Simulation summary

Q: What does optB86b-vdW on r2SCAN geometries give for migration of the palladium interstitial in Nb (niobium) (space group Im-3m) (remark: not checked against measurements)?
A: The solution energy at the highest saddle (against bulk Pd) is 2.86 eV.

Q: What does RPBE on r2SCAN geometries give for Zn migration by the interstitial mechanism in Ta (space group P42/mnm) (remark: not checked against measurements)?
A: The solution energy at the highest saddle (against bulk Zn) is 3.67 eV.